At the SevenNet-l3i5 (machine-learned potential) level, tetragonal Na₂TlPS₄ [I4̄2m] (remark: without LO-TO splitting) shows a top optical phonon of 500 cm-1.
According to TPSSh, tetragonal AgCd₂AlS₄ [I4̄2m] has a theoretical band gap of 2.17 eV.
According to SevenNet-0 (machine-learned potential), cubic PtSTe [F4̄3m] has a volume of 24.5 Å³/atom.
According to MACE-MPA-0 (machine-learned potential), In3AlO [Pm-3m] has a shear modulus (Hill average) of 5.83 GPa, a Young's modulus (Hill average) of 16.49 GPa, an elastic constant C11 of 59.08 GPa, an elastic constant C12 of 18.84 GPa, an elastic constant C44 of 1.66 GPa and a Poisson's ratio (Hill average) of 0.415.